Simulation summary

| crystal | functional | remark | activation energy of the solute's diffusion [eV] |
|---|---|---|---|
| Sb in Cu at 337 °C and +1 GPa | PBEsol energies in the five-frequency model | positive pressure is hydrostatic tension | 1.68 |